transition-state theory on rev-vdW-DF2//r²SCAN+rVV10 (no better than guessing on published processes) gives the initial uptake of MoO2Cl2 with no inhibitor on natively oxidised tungsten (modelled by amorphous WO₃ with 4.1 OH per square nanometre) against amorphous HfO₂ with 6.7 OH per square nanometre (p_precursor = 10 Pa) (remark: this method missed its lab check on sticking probabilities; first steps on ideal surfaces, not a film's selectivity; one patch of a glass that a learned potential made; the limits are for a further step that takes 1 s or no time; this approach missed its lab check on selectivity; uptake on oxidised W may be too low) a lower limit of log10 of the uptake rate on oxidised W over that on HfO₂ at 250 °C of -4.0, a lower limit of log10 of the uptake rate on oxidised W over that on HfO₂ at 400 °C of -4.1, a lower limit of log10 of the uptake rate on oxidised W over that on HfO₂ at 550 °C of -3.8, an upper limit of lg(R_W,ox/R_HfO₂) at T = 250 °C of -1.7, an upper limit of lg(R_W,ox/R_HfO₂) at T = 400 °C of -2.3 and an upper limit of lg(R_W,ox/R_HfO₂) at T = 550 °C of -2.3.